Formula & Case & Functional & Remark & Mean static permittivity (at fixed strain) & Mean optical permittivity & Lowest principal static permittivity (at fixed strain) & Middle principal static permittivity (at fixed strain) & Highest principal static permittivity (at fixed strain) \\
\hline
HfO2 in the monoclinic P21/c structure, Mg content 3.12% of cation sites, oxygen-vacancy content 1.56% compensating and 1.56% uncompensated, per oxygen site & 0 GPa, Hf31MgO62 quasirandom supercell, single configuration & DFT (LDA) & not checked against measurements & 17.3 & 5.09 & 14.3 & 18.0 & 19.6 \\